Simulation summary

## LaSc2Ag2 intermetallic (space group P4/mbm, No. 127)
r2SCAN results
bulk modulus: 65 GPa

## Ca2Cu3GaGe4 (calcium copper gallium germanide) (space group P-4m2, No. 115)
r2SCAN results
bulk modulus: 84 GPa

## HoOsB4 (holmium osmium boride) (space group Pbam, No. 55)
r2SCAN results
bulk modulus: 249 GPa

## Lu3NbO7 (lutetium niobium oxide) (space group P-1, No. 2)
r2SCAN results
bulk modulus: 170 GPa

## FeRuO4 (space group P21/c)
r²SCAN+U results
bulk modulus: 212 GPa

## PdAu intermetallic (space group Pmma, No. 51)
r2SCAN results
bulk modulus: 167 GPa

## L21 InCu2Gd
r2SCAN results
bulk modulus: 92 GPa

## Zr3Cu2Zn7 intermetallic (space group R-3m, No. 166)
r2SCAN results
bulk modulus: 122 GPa

## Ba2GaAsTe5 (space group Pnma)
r²SCAN+rVV10 results
bulk modulus: 26 GPa

## TaVSi (tantalum vanadium silicide) (space group P-62m, No. 189)
r2SCAN results
bulk modulus: 208 GPa

## Sc3SiSe2 (space group C2/c, No. 15)
r2SCAN results
bulk modulus: 84 GPa

## scheelite SrWO4 (space group I41/a)
r2SCAN results
bulk modulus: 74 GPa
measured: bulk modulus 64 GPa

## GaCrF3 (gallium chromium fluoride) (space group P-1, No. 2)
r²SCAN+U+rVV10 results
bulk modulus: 14 GPa

## C6H8F5NS (space group P-1, No. 2)
r²SCAN+rVV10 results
bulk modulus: 14 GPa

## Ba3Ir2Ga3 (space group Cmcm)
r2SCAN results
bulk modulus: 42 GPa

## Ca6Zn5Ga intermetallic (space group Cmmm, No. 65)
r2SCAN results
bulk modulus: 38 GPa